Computed values

When a sheet of Ag2CdP2S6 [C2/c] (2 layers) is calculated with r2SCAN+D3(BJ), the electron affinity is 4.06 eV.
When a two-dimensional structure of monoclinic Bi2 Sb4 Se4 Te5 [Cm] (1 layer) is calculated with r2SCAN meta-GGA (remark: doubtful), the electron affinity is 4.47 eV.
We ran HSE06 hybrid DFT on the rhombohedral Bi2 Cd1 K4 (11-20) surface [R-3m] (12.2 Å film) and found that its electron affinity is 2.52 eV.
We ran HSE12 on a two-dimensional structure of Au1 In1 Te2 and found that its electron affinity is 3.58 eV.
We ran HSE06 hybrid DFT on the (100) surface of In2S3 [Imm2] (11.8 Å film) and found that its electron affinity is 4.33 eV.
We ran DFT-LDA on a two-dimensional structure of Ni1 Se2 and found that its electron affinity is 5.06 eV.
When the monoclinic Cd1 Fr1 I3 (001) surface [C2/m] (6.1 Å film) is calculated with HSE06 hybrid DFT, the electron affinity is 2.36 eV.
When the trigonal Ba1 Br6 Ca2 (11-20) surface [P-31m] (3.7 Å film) is calculated with HSE06 hybrid DFT, the electron affinity is 2.30 eV.
When a sheet of Sc2O2ClBr [Pmm2] (3 layers) is calculated with DFT-LDA (remark: doubtful), the electron affinity is 4.74 eV.
When the tetragonal Ag2 Sr1 Te2 (100) surface [I4/mmm] (4.2 Å film) is calculated with DFT-LDA, the electron affinity is 3.69 eV.
When the monoclinic As2 Ga3 In1 P2 (010) surface [Cm] (4.0 Å film) is calculated with HSE06@PBE, the electron affinity is 3.38 eV.
When the orthorhombic Au2 Ba1 S4 Sn1 (010) surface [I222] (11.5 Å film) is calculated with PBEsol+D3(BJ), the electron affinity is 4.41 eV.
When the trigonal As1 Br6 Cd1 Tl1 (11-20) surface [P312] (10.4 Å film) is calculated with DFT-LDA, the electron affinity is 3.86 eV.
We ran OFR2 on the (110) surface of CaSn2S5 [P-1] (7.7 Å film) and found that its electron affinity is 5.28 eV.
We ran r2SCAN meta-GGA on a two-dimensional structure of S6 Sn1 Ti1 Zr1 and found that its electron affinity is 5.96 eV.
We ran r2SCAN+D3(BJ) on a two-dimensional structure of Mo1 Re1 Se6 Ta1 and found that its electron affinity is 4.19 eV.
When the (11-20) surface of CsKCd2Sb2 [P-3m1] (9.6 Å film) is calculated with TASK, the electron affinity is 1.84 eV.
We ran r2SCAN meta-GGA on the monoclinic Cd2 Cs2 O1 Se2 (010) surface [C2/m] (6.5 Å film) and found that its electron affinity is 2.45 eV.
We ran HSEsol on the rhombohedral Ge3 S2 Se2 Sn1 (11-20) surface [R3m] (5.9 Å film) and found that its electron affinity is 4.05 eV.
When a (11-20)-oriented film of Al1 P1 S1 Zn1 (about 13 Å thick (on the ordered crystal's own axes), with Sb for the outermost P) is calculated with optB86b-vdW, the electron affinity is 4.05 eV.
When the orthorhombic Be1 S2 Zn1 (010) surface [Pmc2_1] (6.3 Å film) is calculated with r2SCAN meta-GGA, the electron affinity is 2.63 eV.
We ran SG4 on the monoclinic Cd1 Ge2 O6 Sn1 (001) surface [C2/c] (10.5 Å film) and found that its electron affinity is 3.84 eV.
We ran HSE06 hybrid DFT on the monoclinic Ca3 Hf1 N6 Zr2 (100) surface [C2/m] (21.1 Å film) and found that its electron affinity is 2.35 eV.
When the (101) surface of Rb2NiBr4Cl2 [I4/mmm] (11.6 Å film) is calculated with r2SCAN+rVV10, the electron affinity is 5.85 eV.
We ran HSE06+D3 on a two-dimensional structure of rhombohedral Pb1 Te2 Zn1 [R3m] (1 layer) (remark: doubtful) and found that its electron affinity is 4.03 eV.
We ran r2SCAN+D3(BJ)-ATM on the tetragonal In2 S1 Sn1 (110) surface [I-42d] (6.6 Å film) and found that its electron affinity is 4.13 eV.
We ran DFT-LDA on the hexagonal Ag1 Au1 Cs2 Te2 (11-20) surface [P-6m2] (9.5 Å film) and found that its electron affinity is 2.62 eV.
When the (010) surface of BiAsS3 [Pnma] (5.7 Å film) is calculated with r2SCAN meta-GGA, the electron affinity is 4.44 eV.
We ran EV93 on the (010) surface of B4PAs2Sb [Cm] (8.5 Å film) and found that its electron affinity is 4.38 eV.
When the cubic F6 Ge1 Sr1 (110) surface [Fm-3m] (11.9 Å film) is calculated with HISS, the electron affinity is 2.50 eV.
When the rhombohedral K1 Li1 Sb1 Tl1 (11-20) surface [R3m] (9.4 Å film) is calculated with r2SCAN meta-GGA, the electron affinity is 2.83 eV.
We ran HSE06 hybrid DFT on the monoclinic Ca1 O6 V2 (001) surface [C2/c] (8.3 Å film) and found that its electron affinity is 3.64 eV.